Computed values

monoclinic hafnia, pair made of tungsten substituting for hafnium and zirconium substituting for hafnium (WHf–ZrHf), charge +1, spin 1/2, about C1 symmetry, nucleus: Hf with 7 O at 2.04 to 2.23 Å, 3.42 Å from the atom with the most spin | HSE06 hybrid DFT (remark: hardly checked against measurements for such a metal; the isotropic part lacks core polarization) | principal component of A(¹⁷⁷Hf) with the smallest absolute value 25.2 MHz | ¹⁷⁷Hf principal hyperfine coupling constant (middle by magnitude) 25.9 MHz | hafnium-177 hyperfine interaction tensor eigenvalue farthest from zero 28.6 MHz
ordered Hf0.5Zr0.5O2 in Pc, pair made of silicon substituting for hafnium and the oxygen vacancy (SiHf–VO), polar orthorhombic phase, Hf and Zr in alternate (001) planes, charge +1, spin 1/2, on the O site with 2 Hf and 2 Zr at a mean 2.19 Å, about C1 symmetry, nucleus: Hf with 6 O at 2.02 to 2.28 Å, with the most spin | HSE06 hybrid DFT (remark: hardly checked against measurements for such a metal; this charge is never the stable one; the isotropic part lacks core polarization) | principal component of A(¹⁷⁷Hf) with the smallest absolute value 116 MHz | ¹⁷⁷Hf principal hyperfine coupling constant (middle by magnitude) 123 MHz | hafnium-177 hyperfine interaction tensor eigenvalue farthest from zero 152 MHz